Computed values

zinc-blende SiC, Cr interstitial defect (Cr_i), charge state +1, 5 unpaired electrons, free-carrier scattering neglected by HSE06 (partly with r2SCAN force constants) + T-matrix and Boltzmann transport (remark: the same calculation in r2SCAN missed its lab check on dopants that give free carriers; the defect's scattering is probably a little low; leaves out scattering by the defect's spin or reorientation; may not be converged in the phonon mesh) → threshold defect concentration (10% decrease in lattice thermal conductivity κ_lat, 300 K) 3.5e+18 cm^-3, threshold defect concentration (50% decrease in lattice thermal conductivity κ_lat, 300 K) 5.9e+19 cm^-3